At the HSE12s+SOC level, RbTlSe (R3m) shows an effective mass of electrons of 0.42 m_0.